1. Ti3Nb2Al2 in R-3m, neutral Nb-on-Ti antisite (next to 6 Al, 2 Nb and 6 Ti), 28-atom cell: LDA density of states within about 0.4 eV of the Fermi energy 1.101 states/eV per atom
2. D019 Ti3Sn in P63/mmc, Cu substituting for Sn, 1 in 6: HSE06 density of states within about 0.4 eV of the Fermi energy 0.639 states/eV per atom
3. Sr2NiPt5Ga8 in Cm, middle pair: GAM density of states within about 0.4 eV of the Fermi energy 0.422 states/eV per atom
4. Mg3AuN in Pm-3m, Cl substituting for N, 1 in 8: r2SCAN (remark: doubtful) density of states within about 0.4 eV of the Fermi energy 0.301 states/eV per atom
5. AlGaPdRu in Pmmm, No. 47: HSE06 density of states within about 0.4 eV of the Fermi energy 0.192 states/eV per atom
6. RhCaAsF in P4/nmm, No. 129: r2SCAN density of states within about 0.4 eV of the Fermi energy 0.457 states/eV per atom
7. CoSi4 in I4/mmm, No. 139, Ge at the Si position, 1/20 substitution: PBEsol density of states within about 0.4 eV of the Fermi energy 0.285 states/eV per atom
8. Pd3RhTe6 in R3, No. 146, Se at the Te position (site 2 of 2), 1/18 substitution: HSE06 density of states within about 0.4 eV of the Fermi energy 0.438 states/eV per atom
9. Al5Ni2Ta in I4/mmm, No. 139, Zr at the Ta position, 1/5 substitution: r2SCAN density of states within about 0.4 eV of the Fermi energy 0.276 states/eV per atom
10. Ag in Fm-3m, No. 225: AM05 (remark: doubtful) density of states within about 0.4 eV of the Fermi energy 0.291 states/eV per atom
11. ordered ScGa2.5Al0.5 in Pbam, No. 55, neutral Al self-interstitial, 32-site supercell: r2SCAN density of states within about 0.4 eV of the Fermi energy 0.381 states/eV per atom
12. Pd9Au2Zn in P4/mmm, neutral Pd-on-Au antisite, 24-atom cell: r²SCAN+D3(BJ)+SOC density of states within about 0.4 eV of the Fermi energy 1.113 states/eV per atom